First-principles data

amorphous Al$_{2}$O$_{3}$ bearing 7.2 fluorine atoms per square nanometer, reaction F* + HfCl4 → Cl* + HfFCl3, A = 1.11 nm², P = 10 Pa | transition-state theory on r²SCAN+rVV10 (remark: not checked against measurements; one patch of a glass that a learned potential made; other bonds change too; the slab has a lower form) | log10 A (s⁻¹) for desorption of the gaseous product at 250 °C 17.7 | log10 k$_{des}$ (k$_{des}$ in s⁻¹) for the gaseous product at 250 °C 3.0